r2SCAN+rVV10 run on clean Si(001)-2×1, neutral S atom on Si's site, 2.36 nm² cell (remark: this method missed its lab check; the dopant has lost some of that site's bonds; the reference's carrier lies at the surface, so it depends on that one's depth) finished: ΔE_seg (L9 → L6), <0 favourable = -0.19 eV